[r²SCAN+rVV10] bare Si(100), with buckled dimers (p(2×2)), Cl atom (bonded to Si) of intact adsorbed SiMe2Cl2, coverage 0.85 per nm² (remark: at best metastable, as a reacted form is lower): bond length Cl-Si = 2.05 Å, height above the adsorbate-free surface's top heavy atom = 4.8 Å